Simulation summary

α-quartz SiO2 (space group P3221), interstitial Ir, net spin 0 μB at charge -1 and 1 μB at charge -2, in a metastable form at charge -2 by r²SCAN (remark: one charge would lose its carrier to a band; from an extrapolated curve; such values missed their lab check) → relaxation energy in charge state -2, from the equilibrium geometry of charge state -1 2.60 eV
otherwise H-covered Si(110), reaction Si3H8(g) → Si2H5* + SiH3* (dissociative adsorption) at two bonded surface atoms (bare Si and bare Si), 1.25 nm² cell by transition-state theory on HSE06-D3(BJ)//r2SCAN+rVV10 with a CCSD(T) cluster correction (remark: r2SCAN+rVV10 missed its lab check on barriers; a lower path may exist) → base-10 logarithm of the per-site rate (s⁻¹, per free site) of barrier crossing from the gas at 1 Torr and 400 °C 0.4, base-10 logarithm of the per-site rate (s⁻¹, per free site) of barrier crossing from the gas at 1 Torr and 600 °C 0.4, base-10 logarithm of the per-site rate (s⁻¹, per free site) of barrier crossing from the gas at 1 Torr and 800 °C 0.4, base-10 logarithm of the per-site rate (s⁻¹, per free site) of barrier crossing from the gas at 1 Torr and 1000 °C 0.5, log10 of the rate constant in s⁻¹ from the adsorbed state at 400 °C 8.3, log10 of the rate constant in s⁻¹ from the adsorbed state at 600 °C 9.2
electron-impact ion-pair formation from gas-phase IrH$_2$Cl giving IrHCl⁺ and H⁻ by PBE0-D3(BJ)//ωB97X-D3(BJ) (remark: not checked against measurements) → 0 K thermochemical limit for the reaction 11.41 eV
Ru(01$\bar{1}$4) surface (space group P6$_3$/mmc), unreconstructed, vicinal to (0001) by r2SCAN+rVV10 on rescaled PBEsol geometries (remark: not checked against measurements) → surface energy γ 3.63 J/m²
amorphous 10:1:1 indium-gallium-zinc oxide, In atom (with a share of the trapped electrons; neighbours O at 2.08, 2.11 and 2.17 Å; nearest metal In at 2.69 Å; 2.64 Å from the defect) at an O vacancy holding one H (charge -1; as H on metal; the missing O was bonded to 3 In; nearest metals In at 2.1 Å, In at 2.2 Å, In at 2.3 Å, In at 2.6 Å and In at 3.6 Å) by LAK ΔSCF on r2SCAN geometries (remark: not checked against measurements; a learned potential made the glass; it may ionize in a larger cell; metals trap two of the electrons, and in HSE06 such forms are almost never as stable as charge +1; without the cell's charged background, about 0.2 eV higher per unit of positive charge) → In 3d XPS binding energy shift vs. the mean over In atoms in the defect-free film -0.18 eV
hydroxylated monoclinic HfO2(-111), with 2.3 terminal OH and 2.3 bridging OH per nm², C atom (in C6H17HfN2O; bonded to 2 H, N and C; one of 2 alike) of the adsorbed product of the step O-Hf(NEtMe)3* + H2O → O-Hf(NEtMe)2(OH)* + HNEtMe (earlier: Hf(NEtMe)4 binds at O-H and loses NEtMe as HNEtMe), coverage 0.76 per nm² by PBEsol ΔSCF on r2SCAN+rVV10 geometries (remark: not checked against measurements; the product may have lower forms) → shift in C 1s core binding energy relative to carbon attached to 2 H, N and another C in Hf(NMeEt)4 gas -0.08 eV
a free-standing (-111) film of 3 cation layers cut from monoclinic (P21/c) ZrO2, bare by HSE06 on r2SCAN+rVV10 geometries (remark: not checked against measurements; the k-mesh can miss a band edge) → ionization energy averaged over both surfaces 7.54 eV, χ (mean of both faces) 2.35 eV, computed energy band gap (counting any surface states) 5.19 eV
(0001)-oriented wurtzite-phase ZnO, surface-hydroxylated to 5.6 bridging OH groups/nm², C atom (in C2H5Zn; bonded to 2 H, C and Zn) of the adsorbed product of the step O-H* + ZnEt2 → O-ZnEt* + C2H6, coverage 0.92 per nm² by HSE06 ΔSCF on r2SCAN+rVV10 geometries (remark: not checked against measurements; the slab has an unscreened polarization field; the product may have lower forms) → core-level C 1s binding-energy shift (relative to C bonded to 2 H, C and Zn in gaseous ZnEt2) -2.26 eV
CH$_3$C(CH$_3$)NH/W(110) by r2SCAN+rVV10//rev-vdW-DF2 (remark: the same calculation in rev-vdW-DF2 missed its lab check on binding energies) → ΔG$_{ads}$ (harmonic approximation, 200 °C, 10 Pa) -1.15 eV, ΔG$_{ads}$ (harmonic approximation, 300 °C, 10 Pa) -0.85 eV, ΔG$_{ads}$ (harmonic approximation, 400 °C, 10 Pa) -0.57 eV
polar orthorhombic (Pca2_1) Hf$_{0.5}$Zr$_{0.5}$O$_2$, Al on 12.5% of cation sites, Ge on 6.25% of cation sites, compensating O vacancies on 3.12% of O sites, stress-free, one quasi-random Hf13Zr13Al4Ge2O62 cell by PBEsol (remark: not checked against measurements; the polar phase is strongly distorted) → cell parameter a 5.264 Å, b-axis length 4.965 Å, unit-cell parameter c 5.050 Å
Si-H bond oxidation by aqueous peracetic acid (Si cluster model Si(SiH$_3$)$_2$F-H), 3 further explicit waters, etchant at 1 mol/L, multistep oxidation by ωB97M-V/SMD//B3LYP-D4 (remark: this method missed its lab check) → ΔE‡_elec(gas) contribution to ΔG‡ (25 °C) 85.5 kJ mol⁻¹, implicit-solvent correction to the activation free energy at 25 °C -52.7 kJ mol⁻¹, zero-point energy contribution to the Gibbs free energy of activation at 25 °C -0.1 kJ mol⁻¹, thermal contribution to the activation enthalpy (excluding zero-point energy) at 25 °C -0.3 kJ mol⁻¹, −TΔS contribution to ΔG‡ at 25 °C 54.8 kJ mol⁻¹
trigonal Te (space group P3121), interstitial Ru by r2SCAN+rVV10 with HSE06 band edges (remark: a lower state may be missing; a charge may not be stable; this method missed its lab check) → highest stable charge q 2 e